Simulation summary

At the r2SCAN level, Fe2Co5Ge in Pbam shows a formation energy of -0.06 eV per atom. According to r2SCAN, VMn₂Ge in Fm-3m has a formation energy of -0.25 eV per atom. According to r2SCAN+rVV10, C5H5CuIN3O2 in P21/c has a formation energy of -0.13 eV per atom. At the r2SCAN+rVV10 level, C7H10BrNO4S in P-1 shows a formation energy of -0.45 eV per atom. According to r2SCAN, CoMnMo in Imma has a formation energy of 0.07 eV per atom. According to r2SCAN+rVV10, ordered CdTe₀.₇₅S₀.₂₅ in Pmn2₁ has a formation energy of -0.57 eV per atom. At the r2SCAN+rVV10 level, CuRb₅P₂ in R-3m shows a formation energy of -0.36 eV per atom. At the r2SCAN level, BeNa₆S₄ in P6₃mc shows a formation energy of -1.27 eV per atom. At the r2SCAN level, SrPdSn in Pnma shows a formation energy of -0.79 eV per atom. At the r2SCAN+rVV10 level, CdCsHSe₂ in Cmme shows a formation energy of -0.77 eV per atom. At the r2SCAN+rVV10 level, BaCa3Pt in Pmn21 shows a formation energy of -0.45 eV per atom. According to r2SCAN+U, YMnO4 in I41/amd has a formation energy of -2.53 eV per atom. According to r2SCAN, CaZrIr4Si4 in P4/mmm has a formation energy of -1.01 eV per atom. According to r2SCAN+rVV10, Rb3PaU3Te8 in R-3m has a formation energy of -1.20 eV per atom. At the r2SCAN+rVV10 level, Ba2NiNpS5 in Cmc21 shows a formation energy of -1.83 eV per atom. According to r2SCAN, WVCe₂N₆ in P2₁/c has a formation energy of -1.26 eV per atom. At the r2SCAN level, YSc2MgGa4 in R-3m shows a formation energy of -0.51 eV per atom. According to r2SCAN+U, TiMnBa₂O₆ in R-3m has a formation energy of -2.96 eV per atom. According to r2SCAN, Bi₂Ac₅O₁₀Cl in C2/m has a formation energy of -3.00 eV per atom. At the r2SCAN level, AST zeolite SiO2 in Fm-3m shows a formation energy of -3.00 eV per atom. Experiment gives SiO2 (phase not stated) a formation enthalpy of -910.9 kJ/mol, or -3.147 eV/atom (298.15 K, solid). At the r2SCAN level, Ga₂CoY in Pnma shows a formation energy of -0.49 eV per atom. At the r2SCAN+rVV10 level, Ca₃NaSb₂H in Immm shows a formation energy of -1.04 eV per atom. At the r2SCAN level, Yb4Ni10Ga21 in C2/m shows a formation energy of -0.49 eV per atom. According to r2SCAN, Zn₃Pt₄Y₂ in Cmce has a formation energy of -0.98 eV per atom. At the r2SCAN level, Sn₂Ni₂Ce in P4/nmm shows a formation energy of -0.54 eV per atom. According to r2SCAN, Ba3H2As4O14 in C2/c has a formation energy of -1.98 eV per atom. According to r2SCAN, Y3Mg3PtCuAg in P-6 has a formation energy of -0.52 eV per atom. At the r2SCAN level, TlH₂PO₄ in P2₁/c shows a formation energy of -1.66 eV per atom. At the r2SCAN+rVV10 level, Bi₂ZnY₆ in P-62m shows a formation energy of -0.64 eV per atom. According to r2SCAN, Sc3PdAl2 in P4/mmm has a formation energy of -0.62 eV per atom. According to r2SCAN, Ag₂Nb₃ in I4/mmm has a formation energy of 0.11 eV per atom. According to r2SCAN+rVV10, C₄H₆N₆O₃ in C2/c has a formation energy of -0.10 eV per atom.